Computed values

Calculations on Ta₃Te₅Se in Cm (on the lattice of Ir3Te5Se) with GGA-PBE yield a mean distance to the nearest neighbour of 2.669 Å and a mean distance from the Ta site to its 6 nearest neighbours of 2.731 Å.